Computed values

Calculations on an adatom of Li on free-standing monolayer 2H-MoSe2 with r2SCAN+rVV10 (remark: depends on the cell's size; not checked against measurements) yield a binding energy of the free neutral atom to the sheet (positive if bound) of 1.68 eV.

Calculations on an adatom of C on free-standing monolayer 2H-WS2 with rev-vdW-DF2 (remark: the same atoms are lower as another defect; not checked against measurements) yield a binding energy of the free neutral atom to the sheet (positive if bound) of 1.85 eV.

With HSE06, we obtain for Sb adsorbed on free-standing single-layer 2H-WSe₂ (remark: not checked against measurements) a binding energy of the free neutral atom to the sheet (positive if bound) of 0.04 eV.

With HSE06, we obtain for Bi adsorbed on free-standing single-layer 2H-MoS₂ (remark: lacks dispersion, which matters here; not checked against measurements) a binding energy of the free neutral atom to the sheet (positive if bound) of 0.05 eV.

With HSE06, we obtain for an adatom of Se on free-standing monolayer h-BN (remark: not checked against measurements) a binding energy of the free neutral atom to the sheet (positive if bound) of 0.22 eV.

Calculations on Cl atom adsorbed on the surface of a freestanding 1T-PtSe₂ monolayer with HSE06 (remark: not checked against measurements) yield a binding energy of the free neutral atom to the sheet (positive if bound) of 1.01 eV.

Calculations on a single Ti atom adsorbed on the S side of free-standing 2H Janus MoSSe monolayer with HSE06 (remark: not checked against measurements) yield a binding energy of the free neutral atom to the sheet (positive if bound) of 2.48 eV.